With r2SCAN+U+rVV10, we obtain for monoclinic PdNiI4 in C2/m a me* (11° from [001]) of 0.38 m₀, a me*[010] of 0.42 m₀ and an electron effective mass at 11° from the normal to the bc plane of 0.99 m₀.

With r2SCAN with HSE06 band edges, we obtain for Nb_Ti in orthorhombic Ti3Ba4O10 in Fmm2 (Wyckoff position 4a at (0, 0, 0.49), chemical potentials most favourable to the defect) (remark: further charges may be stable) a formation energy (charge +1, Fermi level at VBM) of -3.30 eV.

With r²SCAN, we obtain for monoclinic NiNb2Ge in P2_1/m a C15 of -1.2 GPa and a C25 of 2.1 GPa.

With HSE, we obtain for Ag_i in amorphous O71.43Ta28.57 (remark: this method failed its lab check; a learned potential made the glass; the carrier often lies away from the defect) a std. dev. of the +3/+2 charge transition level (above VBM, over sites) of 0.53 eV and a std. dev. of the +3/+1 charge transition level (above VBM, over sites) of 0.24 eV.

Calculations on tetragonal GaCoIr2 in P4/mmm with r²SCAN yield a magnitude of CQ(Co) of 35.8 MHz and a highest zero-field quadrupole resonance frequency of the Co nuclei of 7.68 MHz.

With r2SCAN+rVV10, we obtain for 193Ir Mössbauer spectroscopy of rhombohedral Ir3La8AsTe4 in R-3m a quadrupole splitting (QS) at the Ir site of -1.93 mm/s, an EFG tensor eigenvalue Vzz for Ir of -12.2 ×10²¹ V/m² and a quadrupole asymmetry parameter for iridium of 0.42.

With r2SCAN+SOC, we obtain for tetragonal PdIrNi2 in P4/mmm a Ni orbital moment for magnetization along the c axis of 0.038 Bohr magnetons and a m_orb(Ni) for M ∥ [110] of 0.032 Bohr magnetons.

With r²SCAN, we obtain for tetragonal SnFeSr2O6 in P4/mmm a Weiss temperature θW of 625 K.

Calculations on hexagonal AuRb3F8 in P6_3mc with r²SCAN yield an EFG tensor eigenvalue Vzz for Au of -0.76 ×10²¹ V/m² and a quadrupole asymmetry parameter for gold of 0.00.

Calculations on tetragonal AuSr8P5 in I-4 with r2SCAN+rVV10 yield an EFG tensor eigenvalue Vzz for Au of -1.71 ×10²¹ V/m², a quadrupole asymmetry parameter for gold of 0.00, a magnitude of CQ(Au) of 22.6 MHz and a highest zero-field quadrupole resonance frequency of the Au nuclei of 11.3 MHz.

With r2SCAN+SOC, we obtain for orthorhombic PtFe2 in Immm a magnetic anisotropy energy density of 1.80 MJ/m³, an E_MCA of 0.22 meV per magnetic atom, an anisotropy field of 2.4 T, a κ (magnetic hardness) of 0.80 and an upper limit of the energy product of 700 kJ/m³.

Calculations on Se_i in monoclinic Zn3Se2S in Cc with r2SCAN with HSE06 band edges yield an emission FWHM at 300 K for electron capture in charge state +1 of 0.30 eV.